Within rev-vdW-DF2, the reaction N2H4* → 2 NH2* on Ru(0001) precovered with 1.3 hfac per nm² (1.59 nm² cell, hfac: hexafluoroacetylacetonate) is found to have a N···N distance in the TS, breaking bond of 2.00 angstrom, a transition-state imaginary-mode wavenumber with immobile slab atoms, sign dropped of 335 1/cm, a q_Bader(ads) at the TS of -0.04 e and a zero-point energy correction to the forward activation energy of -0.13 eV.

Within HSE06 on r2SCAN geometries, an O atom (bonded to 2 In and 1 Zn; 3.37 Å from the defect) at an O vacancy holding one H (charge -1; as H on metal; the missing O was bonded to 2 In and 1 Ga; nearest metals In at 2.0 Å, In at 2.1 Å, Ga at 2.1 Å, Zn at 2.7 Å and Zn at 3.2 Å) in a-In–Ga–Zn–O with cation ratio In:Ga:Zn = 2:1:1 (remark: such values missed their lab check; a learned potential made the glass; it may ionize in a larger cell; metals trap two of the electrons, and in HSE06 such forms are almost never as stable as charge +1) is found to have a ¹⁷O quadrupole coupling constant (C_Q) of -5.22 MHz.

an O vacancy near the interface of orthorhombic HfO2(100) on amorphous SiO2 (0.3 Å into orthorhombic HfO2 from interface 1, site bonded to 2 Hf + 1 Si) was studied in HSE (remark: one site in one model), where its net spin moment, q = 0 equals 0.00 μB and its minimum cross-vacancy Si-Hf distance, q = 0 equals 2.87 angstrom.

a V_O–2H complex near the HfO2/GaN(0001) interface (amorphous HfO2 on GaN(0001) (Ga face), interface no. 1, 0.8 Å from the interface into the HfO2) was studied in HSE (remark: one site in one model; includes a wider rearrangement of the stack; a lower structure may be missing; the passivant doesn't stay bonded at the defect; not checked against measurements), where its binding energy (positive if bound) relative to 2 separate atoms of interstitial H 4.6 Å into the amorphous HfO2 (Fermi level at the VBM of GaN) equals -1.66 eV.

the gas-phase dissociation NbF5(PMe3)⁺ (in loosely held pieces) → NbF5⁺ + PMe3 was studied in ωB97M-V//ωB97X-D3(BJ) (remark: not checked against measurements), where its dissociation energy D_0 equals 5.74 eV.

the gas-phase dissociative ionization e⁻ + YCl2(NHtBu) → YCl(NHtBu)⁺ (rearranged) + Cl + 2 e⁻ was studied in CCSD(T)//ωB97X-D3(BJ) (remark: not checked against measurements), where its thermodynamic threshold energy at 0 K equals 10.96 eV.

a shorted capacitor of polar (Pca21) Hf0.5Zr0.5O2 (001) between Ta-ended TaN(111) electrodes (8 cation planes thick, ordered alloy, rock-salt TaN strained to fit the film, abrupt single-domain model, polarization counted from cubic fluorite, with 1/2 N added for each outermost cation at its top interface, polarized away from the top interface) was studied in r2SCAN+rVV10 (remark: not checked against measurements; an electrode reconstructed), where its ratio of the out-of-plane polarization in the middle of the film to that of the bulk equals 112 %.

the loss of one F atom from adsorbed Hf(NH)F2 to the Hf/N-terminated HfN(100) surface, leaving Hf(NH)F* and F* was studied in r2SCAN+rVV10//rev-vdW-DF2 (remark: this method puts whole depositions too far uphill), where its ΔEr (each adsorbed species calculated separately) equals -0.04 eV.

An O atom (bonded to 1 In and 2 Ga; 2.91 Å from the defect) at an O vacancy holding one H (charge -1; as H on metal; the missing O was bonded to 1 In, 2 Ga and 1 Zn; nearest metals Zn at 2.1 Å, In at 2.2 Å, Ga at 2.2 Å, Ga at 2.8 Å and Zn at 3.1 Å) in a-In–Ga–Zn–O with cation ratio In:Ga:Zn = 1:4:1 was studied in LAK on r2SCAN geometries (remark: such values missed their lab check; a learned potential made the glass; it may ionize in a larger cell; metals trap two of the electrons, and in HSE06 such forms are almost never as stable as charge +1), where its ¹⁷O quadrupole coupling constant (C_Q) equals 5.73 MHz.

Within HSE, Pd_i in cubic La2O3 (Ia-3, cubic) (Δμi = 0 for all elements, relative to the elemental phases) (remark: a lower state may be missing; the guest may have taken a host atom's site; a hybrid suits this metal reservoir poorly; not checked against measurements) is found to have a ΔEf(q = -2) with the Fermi energy at the VBM of 10.47 eV.

Within HSE, Bi_In in bixbyite In2O3 (Ia-3, cubic) (charge +1, spin 1/2, on the In site with 6 O at a mean 2.19 Å, about C2 symmetry, nucleus: O with 3 In at 2.16 to 2.25 Å and 1 Bi at 2.25 Å, 2.25 Å from the atom with the most spin, mean of 2 alike) is found to have a Fermi contact hyperfine coupling a_iso of ¹⁷O of -40.6 MHz, an anisotropic ¹⁷O hyperfine coupling constant b (A∥ = a + 2b) of -19.3 MHz, an electric quadrupole interaction constant eQV_zz/h of O-17 of 0.68 MHz, an asymmetry of the EFG tensor of 0.72, a net spin within the atom's Voronoi cell of 0.113 electrons and a s contribution to the site's PAW-sphere spin magnetisation of 0.005 electrons.

Within G0W0@ωB97X-D3(BJ)//ωB97X-D3(BJ), gaseous Se(SMe)2 (name: bis(methanethiolato)selenium) is found to have an EB of occupied level 7 (numbered from the HOMO, degenerate levels grouped) of 15.3 eV and an EB of occupied level 8 (numbered from the HOMO, degenerate levels grouped) of 18.7 eV.

interstitial hydrogen in the subsurface region of stepped Rh(211) (most favorable subsurface site in the top 2.15 Å for the most weakly adsorbed atom at a coverage of 15.5 H atoms per nm² (11 per supercell), the rest left on the surface) was studied in rev-vdW-DF2, where its signed vertical distance of H above the clean slab's top atoms equals -2.08 angstrom, its d_min(H–Rh) equals 1.87 angstrom, its distance between H and its nearest H neighbour in the adsorbed layer equals 3.33 angstrom and its q_Bader(H) equals -0.06 e.

Within PBEsol on r2SCAN geometries, Ru_i in TaB2 (P6/mmm, hexagonal) (remark: not checked against measurements; it pushes an atom of B off its site) is found to have a dissolution energy of Ru, referenced to bulk Ru of 6.52 eV.

An O atom (bonded to 3 Ga at 1.84 to 2.10 Å) in amorphous gallium zinc oxide with an atomic Ga:Zn ratio of 2:1 (quenched, defect-free, sample ID 8) was studied in HSE06 on r2SCAN geometries (remark: such values missed their lab check; a learned potential made the glass), where its ¹⁷O quadrupole coupling constant (C_Q) equals 5.00 MHz.

Within optB86b-vdW on r2SCAN geometries, interstitial Sn (Sn_i) diffusion in Mo3Si (Pm-3n, cubic) (remark: not checked against measurements) is found to have a migration barrier in all three dimensions of 3.17 eV, a solution energy at the highest saddle point, relative to bulk Sn of 10.42 eV, a relative energy of the true interstitial configuration, referenced to the most stable configuration with the atom on a host site of 1.95 eV and a diffusion barrier between interstitial sites, excluding paths that rest on a host atom's site of 1.24 eV.

4H-SiC:Mn (P63mc, [Mn] = 3.0×10²¹ cm⁻³, 6.25% of Si sites) (periodically repeated neutral dopants, k site coordinated by 4 C, r2SCAN lattice constants of the pristine host, site symmetry 3m, no SOC) was studied in TASK on r2SCAN geometries (remark: not checked against measurements; another form is close in energy, and other methods may prefer it; one dopant per cell can't show mixed charge states), where its free carriers per dopant in the host bands equals 0.00.

A Zn atom (bonded to 3 O; to 4 O without the defect; 3.83 Å from the defect) at an O vacancy holding one H (charge -1; as H on metal; the missing O was bonded to 4 In; nearest metals In at 1.7 Å, In at 1.8 Å, In at 2.2 Å, In at 2.4 Å and Zn at 3.2 Å) in amorphous In-Ga-Zn oxide (In:Ga:Zn = 5:1:3) was studied in r²SCAN (remark: such values missed their lab check; a learned potential made the glass; it may ionize in a larger cell; metals trap two of the electrons, and in HSE06 such forms are almost never as stable as charge +1), where its electric quadrupole interaction constant C_Q(⁶⁷Zn) equals 45.9 MHz and its asymmetry ηQ of the quadrupole coupling tensor equals 0.64.

Pt_Ga in hexagonal GaN (charge +2, spin 1/2, about Cs symmetry, nucleus: Pt with 4 N at 1.96 to 1.98 Å, part of the defect and with the most spin) was studied in r2SCAN on HSE06 geometries (remark: transition-metal guests' couplings missed their lab check; the orbital term is left out, and may be large; in a test radical the isotropic part was over 25% off the all-electron value), where its anisotropic ¹⁹⁵Pt hyperfine coupling constant b (A∥ = a + 2b) equals 242 MHz.

The etch step Br2(g) → 2 Br (each on 1 Ge) (Br2 breaking its Br-Br bond) on adsorbate-free Ge(100)-p(2×2) with tilted Ge–Ge dimers (lateral cell size: 1.28 nm²) was studied in HSE06-D3(BJ)//r2SCAN+rVV10 (remark: not checked against measurements), where its reaction energy of the same dissociation, from separated reactants to the lowest product found (bonding may differ from the equation) equals -4.08 eV.

Within r2SCAN+rVV10, the ligand transfer F* + HBr → Br* + HF, which hands Br to a top Mg atom (originally bonded to 5 F) on MgF2(110) (1.58 nm² cell) (remark: not checked against measurements) is found to have an adsorption energy E_ads prior to reaction, with negative values for exothermic adsorption of -0.86 eV.

Interstitial N (N_i) diffusion in Re (P63/mmc, hexagonal) was studied in r2SCAN+rVV10 on rescaled r2SCAN geometries (remark: the same calculation in r2SCAN missed its lab check on diffusivities), where its migration barrier for 3D diffusion without ZPE correction equals 2.01 eV and its energy barrier to diffusion in 3D with zero-point vibrational energy from r2SCAN equals 1.99 eV.

Al(N(CH3)2)Cl* → AlCl* + N(CH3)2* on the Al/Ru-terminated RuAl(110) surface was studied in harmonic transition-state theory on optB88-vdW//rev-vdW-DF2 (remark: the same calculation in rev-vdW-DF2 missed its lab check on barriers), where its lg(k_fwd/s⁻¹) at 200 °C equals 7.3, its lg(k_fwd/s⁻¹) at 300 °C equals 8.2, its lg(k_fwd/s⁻¹) at 400 °C equals 8.8 and its log10 kb (s⁻¹ per site, unit coverages) at 300 °C equals 10.7.

Within PBEsol ΔSCF on r2SCAN+rVV10 geometries, a C atom (bonded to 3 H and C; 2.7 Å above the adsorbate-free surface's top heavy atom) of intact adsorbed GaEt3 on β-Si3N4(0001) with 6.0 OH and 6.0 NH per nm² (coverage 0.67 per nm²) (remark: not checked against measurements; the surface is metastable, as it has a lower form) is found to have a ΔBE(C 1s) vs. C bonded to 3 H and C in GaEt3(g) of -1.06 eV.

An O atom (bonded to 2 Ga; 3.14 Å from the defect) at an O vacancy holding one H (charge +1; as H on metal; the missing O was bonded to 1 In and 2 Zn; nearest metals Zn at 1.9 Å, Zn at 1.9 Å, In at 2.8 Å, Ga at 3.2 Å and Ga at 3.4 Å) in a-In–Ga–Zn–O with cation ratio In:Ga:Zn = 1:1:2 was studied in HSE06 on r2SCAN geometries (remark: such values missed their lab check; a learned potential made the glass; the sign means little, as η is near 1), where its ¹⁷O quadrupole coupling constant (C_Q) equals 4.81 MHz.

One impact of a neutral 35 eV Ar atom on Si0.5Ge0.5(100)-(2×1), with one Cl on each dimer atom (incident along the normal, aimed at a point 0.1 Å from the highest Si atom, on a line that passes 0.64 Å from Cl 1.9 Å above the top and 0.10 Å from Si at the top, slab at 0 K, at the moment of the greatest force on the projectile) was studied in r2SCAN molecular dynamics (remark: one trajectory, not a mean), where its F_net on the projectile equals 39.1 eV/Å, its instantaneous distance of the projectile from the nearest chlorine atom equals 1.56 angstrom and its projectile kinetic energy equals 11.87 eV.

Within LDA on r2SCAN+rVV10 geometries, an unsupported 6-cation-layer ZrO2 (010) slab cleaved from the centrosymmetric orthorhombic Pbcn phase (hkl in the 5.0 × 5.6 × 5.2 Å cell setting, 2 H2O/26 Å² adsorbed on each face) (remark: not checked against measurements; the Pbcn crystal isn't quite a minimum; it may have no barrier to the lower form; sensitive to the arrangement of H; only metastable) is found to have a magnitude of the vacuum-level step across the film of 0.01 eV.

Within r2SCAN+rVV10, a C atom (bonded to H and 2 C, and to Mg of the surface) of intact adsorbed hexafluoroacetylacetone (enol) on MgO(100) (clean surface) (adsorption density 0.71 nm⁻²) (remark: at best metastable, as a reacted form is lower; a bond of the surface opens) is found to have a C–H bond length of 1.08 angstrom, a length of the shortest carbon–carbon bond of 1.38 angstrom, a max. C-C bond distance of 1.50 angstrom, a bond length between adsorbate C and surface Mg of 2.39 angstrom and a vertical position with respect to the top non-H surface atom prior to adsorption of 2.3 angstrom.

Within r2SCAN+rVV10, a 4-layer stack of GaSe in AbbA CaaC BccB CbbC stacking (site letters run upward through the stack, cations lowercase and anions uppercase) (remark: not checked against measurements) is found to have an areal binding energy per interlayer interface of 15.02 meV/Å^2, an electrostatic potential of the top vacuum region relative to the bottom one of 35.3 mV and an out-of-plane 2D polarization (positive upward) of 0.313 pC/m.

Within r2SCAN + Kubo-Greenwood on PBEsol geometries, randomly placed Ir atoms on W sites in W (Im-3m) (3.0 per 100 lattice sites, atoms at rest, averaged over directions) is found to have a residual electrical resistivity of 17.4 μΩ cm and a ratio of residual resistivity ρ0 to defect content of 5.8 μΩ cm per % of sites.

Within ωB97M-V/SMD//B3LYP-D4, oxidation in aqueous solution of the Si-Si bond in SiH-Si at a corner atom of a ten-silicon-atom cage capped with H, mimicking a (111) face, by H2O2 together with HCl (3 extra waters included explicitly, relative to the preassociated etchant at 1 M, single-step oxidation path) (remark: this method missed its lab check) is found to have an electronic energy ΔE of the prereaction complex referenced to the free reactants of -21.0 kJ/mol, an electronic energy of the transition state relative to the separated reactants (2 Si-O bonds form, Si-Si breaks, O-O breaks and 2 H transfers) of 76.2 kJ/mol and an electronic energy of the product complex relative to the isolated reactants of -495.2 kJ/mol.

an Mo atom inserted into amorphous GeSe (charge state q = 0, lowest-energy site per supercell, averaged over supercells) was studied in r2SCAN+rVV10 on r2SCAN geometries (remark: not checked against measurements; a learned potential made the glass), where its dissolution energy relative to bulk Mo equals 0.34 eV and its solution energy relative to a free Mo atom equals -5.65 eV.